Computed values

compound; functional; remark; 0 K thermochemical limit for the reaction [eV]
gas-phase ion-pair formation e⁻ + VCl3(NMe2) → VCl2(NMe2)⁺ + Cl⁻ + e⁻; CCSD(T)//ωB97X-D3(BJ); "not checked against measurements; some of this molecule's thresholds have a large triples correction; spin-contaminated"; 7.96
gas-phase dissociative electron attachment e⁻ + La(OH)(OiPr)2 → La(OH)(OiPr)⁻ + OiPr; ωB97M-V//ωB97X-D3(BJ); not checked against measurements; 4.14
gas-phase dissociative electron attachment e⁻ + MgCpCl → MgCp + Cl⁻; CCSD(T)//ωB97X-D3(BJ); not checked against measurements; 1.35
gas-phase dissociative electron attachment e⁻ + Ti(vinyl)(NMe2)3 → Ti(vinyl)(NMe2)2 + NMe2⁻; r2SCAN-D4//ωB97X-D3(BJ); not checked against measurements; 2.95